Simulation summary

HSE06-D3(BJ)//r2SCAN+rVV10 run on β-Ga₂O₃ (010), clean surface, reaction GaCl3(NH3)* + 3 H* (on O) → Ga vacancy holding 3 H + GaCl3(NH3)(g) at a top Ga atom (originally bonded to 3 O), cell area 1.37 nm² (remark: not checked against measurements; a state may be metastable; the surface is metastable, as it has a lower form) finished: desorption energy of the etch product = 3.23 eV
ωB97M-V//r2SCAN+rVV10 run on SiCl₂ on OH/H-terminated Si(100)-(2×1), one of each per dimer, with the OH groups all on one side of the dimer row, associative (non-dissociative) adsorption at 0.85 nm⁻² (remark: not checked against measurements; at best metastable, as a reacted form is lower in r2SCAN+rVV10) finished: adsorption energy (negative if bound) = -1.27 eV